DFT results

1. adsorbate-free (111) surface of CoSi2 with Si/Co/Si as its top three atomic layers, C atom (in CH3; bonded to 3 H, and to Si of the surface) of reacted AlHMe2 (split into CH3Al (on Co and Si), H (on Co and Si) and CH3 (on Si)), surface concentration Γ = 0.91 nm⁻²: r2SCAN ΔSCF on r2SCAN+rVV10 geometries (remark: not checked against measurements; other products may be lower) core-level C 1s binding-energy shift (relative to C bonded to 3 H and Al in gaseous AlHMe2, after adding the adsorbate-free surface's work function) -1.16 eV, initial-state part of the C 1s shift (relative to C bonded to 3 H and Al in gaseous AlHMe2, after adding the adsorbate-free surface's work function) 1.45 eV, final-state (screening) part of the C 1s shift (relative to C bonded to 3 H and Al in gaseous AlHMe2, after adding the adsorbate-free surface's work function) -2.61 eV
2. (0001)-oriented β-Si3N4 with 6.0 NH2 and 6.0 NH surface species per nm², band of the rock of CH3 bonded to Si (the highest in wavenumber of 3 such; 2 modes per cell) at the reacting site after the step N-H* + SiMe3Cl → N-SiMe2Cl* + CH4, lateral cell size 1.5 nm²: HSE06-D3(BJ) (remark: not checked against measurements; the product may have lower forms) IR band intensity per simulation cell (electric field along the surface normal) 6.0 km/mol
3. a-InGaZnO (In:Ga:Zn = 1:2:1), Ga atom (bonded to 4 O; 3.02 Å from the defect) at an O vacancy (charge +2; the missing O was bonded to 2 Ga and 1 Zn; nearest metals Zn at 2.2 Å, Ga at 2.3 Å, Ga at 2.3 Å, Ga at 3.0 Å and Ga at 3.2 Å): HSE06 on r2SCAN geometries (remark: such values missed their lab check; a learned potential made the glass) quadrupole interaction constant C_Q of the ⁷¹Ga nucleus 8.5 MHz
4. FE Hf0.5Zr0.5O2(111) (Pca2_1) between (111)-oriented vanadium plates with no voltage across them, 6 cation planes thick, ordered alloy, bcc V strained to fit the film, abrupt single-domain model, polarization counted from cubic fluorite, at the interface that the polarization points away from: r2SCAN+rVV10 (remark: not checked against measurements; an electrode reconstructed) area-normalised count of contacts from film zirconium to electrode vanadium 17.7 per nm², length of the shortest contact between zirconium in the film and vanadium in the electrode 2.86 angstrom, average length of interfacial contacts between Zr atoms of the film and V atoms of the electrode 3.37 angstrom
5. shorted metal-ferroelectric-metal structure of Pca2_1 Hf0.5Zr0.5O2(001) with Mo(110) as top and bottom electrodes, 6 cation planes thick, ordered alloy, bcc Mo strained to fit the film, abrupt single-domain model, polarization counted from cubic fluorite, at the interface that the polarization points toward: r2SCAN+rVV10 (remark: not checked against measurements; the film reconstructed here) area-normalised count of contacts from film oxygen to electrode molybdenum 11.4 per nm², length of the shortest contact between oxygen in the film and molybdenum in the electrode 2.11 angstrom, mean contact distance d(O_film–Mo_electrode) 2.17 angstrom, area-normalised count of contacts from film hafnium to electrode molybdenum 13.9 per nm², length of the shortest contact between hafnium in the film and molybdenum in the electrode 2.79 angstrom, mean contact distance d(Hf_film–Mo_electrode) 3.28 angstrom
6. MgO [Fm-3m], Au on Mg's site, charge +1, 2 unpaired electrons: HSE d_Au–O (6 nearest O) 2.16 angstrom, spring constant along the Au–O axis for each of the 6 nearest O atoms 7.6 eV/Å²
7. Cu–H bond scission on electron attachment to gas-phase CuH giving Cu⁻ and neutral H: ωB97M-V//ωB97X-D3(BJ) (remark: not checked against measurements) thermodynamic energy threshold E_thr at 0 K 1.67 eV
8. clean (100) surface of TiN, reaction MoF6 → MoF5* + F* at a full inhibitor layer of aniline (bound by aniline → C6H6N* + ½ H2; 4.5 per nm²), less one molecule per cell,, cell footprint 1.78 nm², gas pressure set to 10 Pa: transition-state theory on r2SCAN+rVV10 (remark: not checked against measurements; from a constrained structure, not a true saddle; the rate leaves out the wait in a deeper state, so may be far too fast; the top may be a constrained point on the way into the layer; with estimated vibrations) common logarithm of the rate coefficient for the reverse process (per second) at 400 °C -21.6, decadic logarithm of the reaction probability per incident molecule at 400 °C 0.0
9. shorted metal-ferroelectric-metal structure of Pca2_1 Hf0.5Zr0.5O2(111) with Ru(0001) as top and bottom electrodes, 6 cation planes thick, ordered alloy, hcp Ru strained to fit the film, abrupt single-domain model, polarization counted from cubic fluorite, with 1/2 O added and 1/2 H added for each outermost cation at its top interface: TASK on r2SCAN+rVV10 geometries (remark: not checked against measurements; such voltages were far off in lab checks, mostly with the wrong sign) V_built-in (top-electrode minus bottom-electrode electron barrier, zero electric displacement) 0.46 V
10. GaAs [F-43m], under uniaxial tension along [111], all other stress components relaxed: r²SCAN relative change in volume ΔV/V0 under 1% tensile strain 0.7 %, relative change in volume ΔV/V0 under 2.5% tensile strain 1.7 %, relative change in volume ΔV/V0 under 5% tensile strain 3.5 %, relative change in volume ΔV/V0 under 7.5% tensile strain 5.4 %, relative change in volume ΔV/V0 under 10% tensile strain 7.5 %, relative change in volume ΔV/V0 under 12.5% tensile strain 9.6 %
11. C [Fd-3m], (B_C + V_C) complex, charge 0, spin 1/2, about Cs symmetry, nucleus: C with 3 C at 1.49 to 1.51 Å, with the most spin, mean of 2 alike: HSE (remark: may be spin-contaminated) ¹³C Fermi contact term a 186 MHz, dipolar ¹³C hyperfine coupling constant T (A∥ = a_iso + 2T) 54.1 MHz, integrated spin magnetization in the atom's Voronoi volume 0.514 electrons, s-orbital spin population in the atom's PAW sphere 0.035 electrons, p-projected spin magnetization within the atom's PAW sphere 0.299 electrons
12. SiO2 glass, reaction Si-O + HCl → Si-Cl + H-O of one molecule with one Si-O bond, site selected as typical, Si–O distance 1.62 Å, first shell of 4 O for the attacked Si and 2 Si for the leaving O, Si–O–Si = 142°: r2SCAN on r2SCAN+rVV10 geometries (remark: the same calculation in r2SCAN+rVV10 missed its lab check on reaction energies; a learned potential made the glass) ΔEr with respect to the isolated gas molecule and the empty glass host (exothermic if < 0) 1.49 eV